According to r²SCAN, an Mo atom inserted into amorphous Hf41Si11N48 (atom relaxed after insertion at the largest voids, unweighted mean over sites) (remark: this method missed its lab check; a learned potential made the glass; single hops understate the barrier to diffusion) has a minimum single-hop barrier of 1.69 eV and an E_sol(TS) of the lowest-barrier hop, ref. bulk Mo of 3.03 eV.

According to transition-state theory on HSE06-D3(BJ)//r²SCAN+rVV10, HfCl4 adsorbed on a full inhibitor layer of ethanethiol (bound by EtSH + OH* → C2H5S* + H2O; 3.3 per nm²) on amorphous HfO2 with 6.7 OH per nm² (1.19 nm² cell) (remark: not checked against measurements; one patch of a glass that a learned potential made; with estimated vibrations) has a molecular desorption activation energy from the local Arrhenius slope at 250 °C of 1.64 eV, a log10(k_des/s⁻¹) for molecular desorption at 150 °C of -1.3, a log10(k_des/s⁻¹) for molecular desorption at 250 °C of 2.4 and a log10(k_des/s⁻¹) for molecular desorption at 350 °C of 4.9.

At the rev-vdW-DF2 level, the reaction of adsorbed cyclo[C(CC)CHCH(O)CHCHCH] with adsorbed O to adsorbed cyclo[C(CC)CCH(O)CHCHCH] and OH on Mo(111) (remark: not checked against measurements) shows a ΔE_rxn (species adsorbed separately) of 0.28 eV.

According to r²SCAN, a niobium-for-germanium substitution (NbGe) in rutile germanium dioxide (P42/mnm, No. 136) (charge state +1) (remark: such values missed their lab check) has an initial-state O 1s core-level shift (CLS) in binding energy vs. pristine bulk, mean over 6 atoms 2.0 Å from the defect centre of 0.59 eV, an initial-state Ge 2p core-level shift (CLS) in binding energy vs. pristine bulk, mean over 2 atoms 2.9 Å from the defect centre of 0.42 eV, an initial-state O 1s core-level shift (CLS) in binding energy vs. pristine bulk, mean over 4 atoms 3.3 Å from the defect centre of 0.33 eV and an initial-state O 1s core-level shift (CLS) in binding energy vs. pristine bulk, mean over 3 atoms 3.4 Å from the defect centre of 0.30 eV.